{"compound": "Si5O4Se6", "space_group": "I-4", "method": "r2SCAN", "heat of formation [eV per atom]": -1.47}
{"compound": "Mg₂RhBeB₅", "space_group": "No. 55", "method": "r2SCAN", "heat of formation [eV per atom]": -0.18}
{"compound": "SnTe", "space_group": "No. 62", "method": "r2SCAN", "heat of formation [eV per atom]": -0.24, "measured": "SnTe (NaCl structure (B1), Fm-3m): formation enthalpy -61.2 kJ/mol (298 K)"}
{"compound": "rooseveltite (BiAsO₄)", "method": "r2SCAN+rVV10", "heat of formation [eV per atom]": -1.49, "measured": "BiAsO4 (phase not stated): formation enthalpy -1.3736 eV/atom (298.15 K)"}
{"compound": "SrY₂HfSe₆", "space_group": "No. 12", "method": "r2SCAN+rVV10", "heat of formation [eV per atom]": -2.00}
{"compound": "Sc4Hf3WN8", "space_group": "R-3m", "method": "PBEsol", "heat of formation [eV per atom]": -1.85}
{"compound": "As₂Se₃", "space_group": "No. 14", "method": "r2SCAN+D4", "heat of formation [eV per atom]": -0.11, "measured": "As2Se3 (rhomb): formation enthalpy -102.5 kJ/mol (298 K)"}
{"compound": "alpha-Al₄SiC₄", "method": "HSE06", "heat of formation [eV per atom]": -0.15}
{"compound": "Ta", "space_group": "No. 191", "method": "r2SCAN", "heat of formation [eV per atom]": 0.11}
{"compound": "TiCl₂", "space_group": "No. 194", "method": "r2SCAN+D4", "heat of formation [eV per atom]": -1.85, "measured": "TiCl2 (P-3m1): formation enthalpy -513.8 kJ/mol, or -1.775 eV/atom (298 K)"}
{"compound": "MgCdPtO4", "space_group": "P1", "method": "HSEsol", "heat of formation [eV per atom]": -1.43}
{"compound": "CaRe₉Ru₅₀", "space_group": "No. 189", "method": "r2SCAN", "heat of formation [eV per atom]": -0.01}
{"compound": "Ti₈N₇", "space_group": "No. 2", "method": "r2SCAN", "heat of formation [eV per atom]": -1.87}
{"compound": "Ac₂Mo₃O₁₂", "space_group": "No. 15", "method": "r2SCAN", "heat of formation [eV per atom]": -2.76}
{"compound": "MgV₃O₆", "space_group": "No. 1", "method": "r2SCAN+U+rVV10", "heat of formation [eV per atom]": -2.56}
{"compound": "Al₃BN₄", "space_group": "No. 7", "method": "r2SCAN", "heat of formation [eV per atom]": -1.34}